Calculated properties

formula & space group & functional & energy of formation [eV/atom] \\
\hline
Mg4O(SO4)3 & P-43m & r²SCAN & -2.11 \\
WRe2Ni2Os & P21/m & r²SCAN & 0.04 \\
Rb2VCl4 & Cmcm & r2SCAN+rVV10 & -2.08 \\
FePdCl4 & C2/c & r2SCAN+U & -0.89 \\
YMn₂B₂ & I4/mmm & PBE & -0.36 \\
Ba$_2$Gd$_2$Sn$_3$Te$_8$ & P2 & r2SCAN+rVV10 & -1.14 \\
palmierite-type Ba$_3$Nb$_2$O$_8$ & - & r²SCAN & -3.16 \\
Ti$_6$NiTe & Pm$\bar{3}$ & PBE & -0.26 \\